Simulation summary

Crystal & Space group & Case & Theory & Remark & Result \\
\hline
tetragonal VTa$_2$ & I4/mmm, tetragonal & - & DFT-r2SCAN & - & density of electronic states g(E) within roughly 0.2 eV on either side of the Fermi level 1.498 states/eV per atom; average electron speed at the Fermi level 4.069 10⁵ m/s; G$_H$ 51.06 GPa; aggregate Young's modulus Y (VRH) 141.0 GPa; single-crystal elastic constant C11 277.8 GPa; single-crystal elastic constant C12 148.6 GPa \\
rhombohedral dibismuth triselenide & R$\bar{3}$m, rhombohedral & - & WC & doubtful: the average over energy may be far from the value at the Fermi level itself, and can even change the other way & density of electronic states g(E) within roughly 0.2 eV on either side of the Fermi level 0.263 states/eV per atom \\
tetragonal Ga$_5$N$_3$As$_2$ & I4/mmm, tetragonal & - & rSCAN & - & density of electronic states g(E) within roughly 0.2 eV on either side of the Fermi level 0.311 states/eV per atom \\
orthorhombic Sn$_2$ScLa$_2$ & Immm, orthorhombic & - & DFT-HSE06 & - & density of electronic states g(E) within roughly 0.2 eV on either side of the Fermi level 0.583 states/eV per atom; G$_H$ 41.86 GPa; aggregate Young's modulus Y (VRH) 102.2 GPa; Poisson's ratio (Hill) 0.221; longitudinal sound velocity v$_l$ (polycrystalline) 4.380 km s⁻¹; transverse acoustic velocity v$_T$ in polycrystalline form 2.622 km s⁻¹ \\
orthorhombic PtBaAs$_2$ & Cmcm, orthorhombic & - & BEEF-vdW & - & density of electronic states g(E) within roughly 0.2 eV on either side of the Fermi level 0.352 states/eV per atom \\
LaCoH5 & Immm & at 8 GPa & MS2 & - & density of electronic states g(E) within roughly 0.2 eV on either side of the Fermi level 0.109 states/eV per atom \\
CrPt6Cu & Fm-3m & at 4 GPa & MGGAC & - & density of electronic states g(E) within roughly 0.2 eV on either side of the Fermi level 1.079 states/eV per atom; spin polarization near the Fermi level 11.34 %; largest single-site spin moment (m$_{max}$) 3.319 μB \\
tetragonal Ti$_4$CuNi$_2$Pt & P4mm, tetragonal & - & DFT-PBEsol & - & density of electronic states g(E) within roughly 0.2 eV on either side of the Fermi level 1.296 states/eV per atom \\